Calculated properties

ωB97M-V//r²SCAN+rVV10 with a CCSD(T) cluster correction run on SiO2(101) (α-cristobalite) with a surface hydroxyl density of 4.9 nm⁻² in the form of single silanols, etch step (*O)3Si(OH) + HF(g) + HF(g) → (*O)2SiF(OH) + *OH + HF(g) (HF breaking the Si-O back bond, with a second HF as the proton's relay), 1.63 nm^2 surface supercell (remark: not checked against measurements; a better way to the gas may need less) finished: desorption energy of the gaseous product = 0.52 eV